tetragonal Sn₃Ge₂C (No. 119), uniaxial strain ∥ [001]: +2%, transverse dimensions constant by HSE => lowest zone-centre optic mode frequency (negative when imaginary) 54.33 1/cm
ScInZnSe3 (Cmcm), -1% biaxial strain in the (010) plane by GGA-PBEsol => lowest zone-centre optic mode frequency (negative when imaginary) 25.37 1/cm
CdAlSiN3 (P21) by PET-MAD-S 1.6 (machine-learned potential) => lowest zone-centre optic mode frequency (negative when imaginary) 112.0 1/cm
hexagonal diamond Si, -1% [0001] uniaxial strain by GFN1-xTB (tight binding) => lowest zone-centre optic mode frequency (negative when imaginary) 87.06 1/cm